Simulation summary

At the HSE06 on r²SCAN geometries level, an In atom (bonded to 6 O at 2.06 to 2.26 Å) in amorphous InGaZnO4 of low density (5.53 g/cm³) (defect-free, quenched sample 3) (remark: such values missed their lab check, which had only other elements; a learned potential made the glass) shows a quadrupole coupling C_Q of ¹¹⁵In of 180 MHz.